[DFT (PBEsol)] sodium magnesium arsenide NaMgAs (space group P4/nmm, no. 129) (remark: doubtful): in-plane (⊥ c) lattice thermal conductivity at 300 K = 2.991 W/mK, directionally averaged lattice thermal conductivity at 300 K without isotope scattering = 2.570 W/mK